Calculations on the reaction Ru(hfac)(CO)2* → Ru(hfac)(CO)* + CO* on Ru(0001) (hfac: hexafluoroacetylacetonate) with r2SCAN+rVV10//rev-vdW-DF2 (remark: this method puts whole depositions too far uphill) yield a reaction energy (each species adsorbed separately) of 0.12 eV.
Calculations on the reaction CHCHCCHCH* → CHCHC* + C2H2* on Mo(110) with rev-vdW-DF2 (remark: not checked against measurements) yield a reaction energy (each species adsorbed separately) of -0.74 eV.